Computed values

r2SCAN run on InGaZnO4 (space group R3m) doped with 1.4×10²¹ cm⁻³ Sb on 11.1% of the Zn sites, crystal with Ga and Zn in separate layers, periodic array of neutral dopants, at the undoped r2SCAN lattice, site symmetry m, no spin-orbit coupling (remark: not checked against measurements; another form is close in energy, and other methods may prefer it) finished: theoretical centre of gravity of the impurity band in the band gap above the top of the valence band = 1.35 eV, theoretical minimum energy E_min of the impurity-derived gap states (vs. VBM) = 0.94 eV, theoretical upper limit of the impurity-induced band of gap states above the valence band maximum (VBM) = 1.44 eV, proportion of in-gap impurity band states occupied by electrons = 100 %, fraction of the in-gap impurity band localized on Sb = 29 %, fraction of the in-gap impurity band localized on the nearest neighbors of Sb = 48 %
r2SCAN run on cadmium-doped AlP (F-43m) with a dopant concentration of 3.8×10²⁰ atoms/cm³ (1.56% of the aluminum replaced), periodic array of neutral dopants, at the undoped r2SCAN lattice, no spin-orbit coupling (remark: not checked against measurements; its carriers are neither clearly free nor bound; the valence band edge is ill-defined) finished: theoretical centre of gravity of the impurity band in the band gap above the top of the valence band = 0.07 eV, theoretical minimum energy E_min of the impurity-derived gap states (vs. VBM) = 0.04 eV, theoretical upper limit of the impurity-induced band of gap states above the valence band maximum (VBM) = 0.14 eV, proportion of in-gap impurity band states occupied by electrons = 67 %, fraction of the in-gap impurity band localized on Cd = 8 %, fraction of the in-gap impurity band localized on the nearest neighbors of Cd = 31 %
r2SCAN run on AlN (P63mc) with As on 2.78% of the N sites (1.3×10²¹ cm⁻³), periodic array of neutral dopants, at the undoped r2SCAN lattice, no spin-orbit coupling (remark: not checked against measurements; the valence band edge is ill-defined) finished: theoretical centre of gravity of the impurity band in the band gap above the top of the valence band = 0.80 eV, theoretical minimum energy E_min of the impurity-derived gap states (vs. VBM) = 0.47 eV, theoretical upper limit of the impurity-induced band of gap states above the valence band maximum (VBM) = 1.08 eV, proportion of in-gap impurity band states occupied by electrons = 100 %, fraction of the in-gap impurity band localized on As = 37 %, fraction of the in-gap impurity band localized on the nearest neighbors of As = 14 %
r2SCAN run on AlSb (F-43m) with 6.25% of the Al atoms replaced by Si (1.1×10²¹ cm⁻³), periodic array of neutral dopants, at the undoped r2SCAN+rVV10 lattice, no spin-orbit coupling (remark: not checked against measurements; its carriers are neither clearly free nor bound) finished: theoretical centre of gravity of the impurity band in the band gap above the top of the valence band = 1.44 eV, theoretical minimum energy E_min of the impurity-derived gap states (vs. VBM) = 0.99 eV, theoretical upper limit of the impurity-induced band of gap states above the valence band maximum (VBM) = 1.60 eV, proportion of in-gap impurity band states occupied by electrons = 50 %, fraction of the in-gap impurity band localized on Si = 18 %, fraction of the in-gap impurity band localized on the nearest neighbors of Si = 42 %
LAK on r²SCAN geometries run on 4H-SiC (P63mc) with Sb on 0.781% of the C sites (3.8×10²⁰ cm⁻³), periodic array of neutral dopants, site beside 4 Si (hexagonal), at the undoped r2SCAN lattice, site symmetry 3m, no spin-orbit coupling (remark: not checked against measurements; another form is close in energy, and other methods may prefer it; its carriers are neither clearly free nor bound; the valence band edge is ill-defined) finished: theoretical centre of gravity of the impurity band in the band gap above the top of the valence band = 0.23 eV, theoretical minimum energy E_min of the impurity-derived gap states (vs. VBM) = 0.07 eV, theoretical upper limit of the impurity-induced band of gap states above the valence band maximum (VBM) = 0.33 eV, proportion of in-gap impurity band states occupied by electrons = 100 %, fraction of the in-gap impurity band localized on Sb = 27 %, fraction of the in-gap impurity band localized on the nearest neighbors of Sb = 10 %